amorphous In-Zn oxide (In:Zn = 2:1), O atom (bonded to 2 In and 1 Zn; 3.03 Å from the defect) at interstitial H (charge -1; as H on metal; nearest metals Zn at 1.6 Å, Zn at 2.4 Å, In at 2.7 Å, In at 3.3 Å and In at 3.4 Å) / r2SCAN meta-GGA (remark: not checked against measurements; a learned potential made the glass; usually not the lowest form at this charge; without the cell's charged background, about 0.2 eV higher per unit of positive charge; with the core hole its sign may differ) / initial-state O 1s binding-energy shift (relative to its element's mean in the defect-free film): -0.49 eV / initial-state O 1s binding-energy shift (relative to the same atom without the defect): -0.27 eV
amorphous InGaZnO4 (cooled at 3 K/ps), O atom (bonded to 2 In, 1 Ga and 1 Zn; 3.85 Å from the defect) at an O vacancy with one H 2.4 Å away (charge -1; as H on metal; the missing O was bonded to 2 Ga and 1 Zn; the metals nearest to the vacant site are Zn at 1.4 Å, Ga at 1.4 Å, Ga at 2.0 Å, Zn at 3.4 Å and Zn at 3.7 Å) / r2SCAN meta-GGA (remark: not checked against measurements; a learned potential made the glass; it may ionize in a larger cell; metals trap two of the electrons, and in HSE06 such forms are almost never as stable as charge +1; without the cell's charged background, about 0.2 eV higher per unit of positive charge; with the core hole its sign may differ) / initial-state O 1s binding-energy shift (relative to its element's mean in the defect-free film): 0.14 eV / initial-state O 1s binding-energy shift (relative to the same atom without the defect): 0.00 eV
amorphous oxide with a metal composition of In:Ga:Zn = 1:4:1, O atom (bonded to 3 Ga; 3.96 Å from the defect) at interstitial H (charge +1; as a hydroxyl; nearest metals Zn at 2.5 Å, Ga at 2.6 Å, In at 2.6 Å, Ga at 2.8 Å and Ga at 2.8 Å) / r2SCAN meta-GGA (remark: not checked against measurements; a learned potential made the glass; includes a lasting rearrangement of the glass; without the cell's charged background, about 0.2 eV higher per unit of positive charge; with the core hole its sign may differ) / initial-state O 1s binding-energy shift (relative to its element's mean in the defect-free film): -0.03 eV / initial-state O 1s binding-energy shift (relative to the same atom without the defect): -0.04 eV
non-crystalline Ga-Zn oxide of metal composition Ga:Zn = 1:1, O atom (bonded to 2 Ga and 1 Zn; 3.41 Å from the defect) at interstitial H (charge +1; as a hydroxyl; nearest metals Ga at 2.4 Å, Zn at 2.6 Å, Zn at 2.9 Å, Ga at 3.2 Å and Zn at 3.2 Å) / r2SCAN meta-GGA (remark: not checked against measurements; a learned potential made the glass; includes a lasting rearrangement of the glass; without the cell's charged background, about 0.2 eV higher per unit of positive charge; with the core hole its sign may differ) / initial-state O 1s binding-energy shift (relative to its element's mean in the defect-free film): 0.29 eV / initial-state O 1s binding-energy shift (relative to the same atom without the defect): 0.38 eV
amorphous oxide with a metal composition of In:Ga:Zn = 2:3:1, O atom (bonded to 3 Ga; to 1 In and 2 Ga without the defect; 2.64 Å from the defect) at an O vacancy holding two H (charge 0; as two H on metals; the missing O was bonded to 2 In and 1 Ga; nearest metals Ga at 1.8 Å, In at 2.1 Å, In at 2.5 Å, Ga at 3.0 Å and Zn at 3.0 Å) / r2SCAN meta-GGA (remark: not checked against measurements; a learned potential made the glass; with the core hole its sign may differ) / initial-state O 1s binding-energy shift (relative to its element's mean in the defect-free film): 0.28 eV / initial-state O 1s binding-energy shift (relative to the same atom without the defect): 0.57 eV
amorphous In-Zn oxide (In:Zn = 1:2), O atom (bonded to 4 Zn; 3.44 Å from the defect) at an O vacancy (charge +2; the missing O was bonded to 1 In and 3 Zn; nearest metals Zn at 2.1 Å, Zn at 2.3 Å, In at 2.6 Å, Zn at 2.9 Å and Zn at 2.9 Å) / r2SCAN meta-GGA (remark: not checked against measurements; a learned potential made the glass; without the cell's charged background, about 0.2 eV higher per unit of positive charge; with the core hole its sign may differ) / initial-state O 1s binding-energy shift (relative to its element's mean in the defect-free film): 0.15 eV / initial-state O 1s binding-energy shift (relative to the same atom without the defect): 0.06 eV
amorphous oxide with a metal composition of In:Ga:Zn = 2:1:3, O atom (bonded to 1 Ga and 3 Zn; 3.25 Å from the defect) at an O vacancy holding one H (charge +1; as H on metal; the missing O was bonded to 3 In; nearest metals In at 2.1 Å, In at 2.2 Å, In at 2.6 Å, Ga at 2.7 Å and Ga at 3.2 Å) / r2SCAN meta-GGA (remark: not checked against measurements; a learned potential made the glass; without the cell's charged background, about 0.2 eV higher per unit of positive charge; with the core hole its sign may differ) / initial-state O 1s binding-energy shift (relative to its element's mean in the defect-free film): 0.08 eV / initial-state O 1s binding-energy shift (relative to the same atom without the defect): 0.12 eV
amorphous Ga-Zn oxide (Ga:Zn = 1:5), O atom (bonded to 2 Ga and 2 Zn; 3.19 Å from the defect) at an O vacancy (charge 0; the missing O was bonded to 1 Ga and 2 Zn; nearest metals Ga at 1.5 Å, Zn at 1.5 Å, Zn at 2.2 Å, Zn at 3.2 Å and Zn at 3.6 Å) / r2SCAN meta-GGA (remark: not checked against measurements; a learned potential made the glass; with the core hole its sign may differ) / initial-state O 1s binding-energy shift (relative to its element's mean in the defect-free film): 0.47 eV / initial-state O 1s binding-energy shift (relative to the same atom without the defect): -0.29 eV
amorphous oxide with a metal composition of In:Ga:Zn = 1:2:1, O atom (bonded to 1 In and 2 Ga; 3.08 Å from the defect) at an O vacancy (charge +2; the missing O was bonded to 1 In, 1 Ga and 1 Zn; nearest metals In at 2.1 Å, Zn at 2.3 Å, Ga at 2.6 Å, Ga at 3.7 Å and Ga at 3.9 Å) / r2SCAN meta-GGA (remark: not checked against measurements; a learned potential made the glass; without the cell's charged background, about 0.2 eV higher per unit of positive charge; with the core hole its sign may differ) / initial-state O 1s binding-energy shift (relative to its element's mean in the defect-free film): 0.06 eV / initial-state O 1s binding-energy shift (relative to the same atom without the defect): 0.33 eV
non-crystalline Ga-Zn oxide of metal composition Ga:Zn = 5:1, O atom (bonded to 2 Ga; 3.20 Å from the defect) at an O vacancy with one H 2.9 Å away (charge -1; as H on metal; the missing O was bonded to 3 Ga; the metals nearest to the vacant site are Ga at 1.5 Å, Ga at 1.6 Å, Ga at 2.1 Å, Ga at 3.1 Å and Ga at 3.5 Å) / r2SCAN meta-GGA (remark: not checked against measurements; a learned potential made the glass; metals trap two of the electrons; without the cell's charged background, about 0.2 eV higher per unit of positive charge; with the core hole its sign may differ) / initial-state O 1s binding-energy shift (relative to its element's mean in the defect-free film): -0.80 eV / initial-state O 1s binding-energy shift (relative to the same atom without the defect): -0.19 eV
glassy Ga₂O₃, O atom (bonded to 4 Ga; to 3 Ga without the defect; 2.64 Å from the defect) at an O vacancy (charge +2; the missing O was bonded to 3 Ga; nearest metals Ga at 1.9 Å, Ga at 1.9 Å, Ga at 2.0 Å, Ga at 3.1 Å and Ga at 3.2 Å) / r2SCAN meta-GGA (remark: not checked against measurements; a learned potential made the glass; without the cell's charged background, about 0.2 eV higher per unit of positive charge; with the core hole its sign may differ) / initial-state O 1s binding-energy shift (relative to its element's mean in the defect-free film): -0.42 eV / initial-state O 1s binding-energy shift (relative to the same atom without the defect): 0.12 eV
non-crystalline In-Ga oxide of metal composition In:Ga = 1:2, O atom (bonded to 3 In and 1 Ga; 3.33 Å from the defect) at an O vacancy (charge 0; the missing O was bonded to 2 In and 2 Ga; nearest metals Ga at 1.5 Å, In at 1.8 Å, In at 2.2 Å, Ga at 2.5 Å and Ga at 3.7 Å) / r2SCAN meta-GGA (remark: not checked against measurements; a learned potential made the glass; with the core hole its sign may differ) / initial-state O 1s binding-energy shift (relative to its element's mean in the defect-free film): -0.06 eV / initial-state O 1s binding-energy shift (relative to the same atom without the defect): 0.13 eV